DFT results

1. non-crystalline InGaZnO4, O atom (bonded to 1 In, 1 Ga and 1 Zn; to 1 In, 1 Ga and 2 Zn without the defect; 1.92 Å from the defect) at interstitial H (charge -1; as a hydroxyl; nearest metals Ga at 2.4 Å, In at 2.5 Å, In at 2.7 Å, In at 2.9 Å and In at 3.1 Å): r2SCAN (remark: such values missed their lab check; a learned potential made the glass; metals trap two of the electrons, and in HSE06 such forms are almost never as stable as charge +1; includes a lasting rearrangement of the glass) NQCC C_Q for ¹⁷O 4.48 MHz, asymmetry parameter η of the electric field gradient tensor 0.82